DFT results

With r²SCAN, we obtain for the F_O defect in amorphous InGaZnO4 with a low mass density of 5.53 g cm⁻³ (EF at the CBM, chemical potentials referenced to ½F2 and ½O2) (remark: a learned potential made the glass; not checked against measurements; some of its traps are shallow in r2SCAN, and may ionise in a larger cell) a standard deviation over sites of the formation energy (charge -1) of 0.50 eV. Calculations on the reaction [C2H3O2]* + AlMe3 → Me* + [C2H3O2]AlMe2 (AlMe3 = trimethylaluminium) at a full inhibitor layer of acetic acid (bound by AcOH + OH* → C2H3O2* + H2O; 3.4 per nm²), less one molecule per cell, on a-SiO2 (4.1 OH/nm²) (cell footprint 1.45 nm²) with HSE06-D3(BJ)//r2SCAN+rVV10 (remark: not checked against measurements; one patch of a glass that a learned potential made; the slab has a lower form) yield a reaction energy (from the separated reactants to the adsorbed products) of -1.61 eV and a reaction energy (from the separated reactants to the separated products) of -1.04 eV. Calculations on the reaction RuO4 → RuO3* + O* at a full inhibitor layer of isopropanol (bound by iPrOH → C3H7O* + ½ H2; 3.8 per nm²), less one molecule per cell, on bare Ru(0001) (1.57 nm² cell) with r2SCAN+rVV10 (remark: an unconfirmed saddle) yield a Bader charge of the reacting O atom at the transition state of -0.96 e. Calculations on a Ca_Hf center in tetragonal HfO2 with r²SCAN yield a distance from the Ca atom to its nearest neighbour, O (charge 0) of 2.25 Å and a displacement of the Ca atom from the lattice site (charge 0) of 0.04 Å. With DD-r2SCAN, we obtain for the (V_Si + V_Si) complex in Si (net spin moment: 0 μB for charge 0, 1 μB for charge -1) (remark: may be a broken-symmetry spin state; the spin is unsure) a mass-weighted displacement ΔQ between the charge states (0/-1) of 3.29 amu^½ Å and a largest displacement of an atom between the charge states (0/-1) of 0.24 Å.